DFT results

Cs2PuCl6 [P-3m1]; LDA+U; net magnetization 0.4 μ_B/atom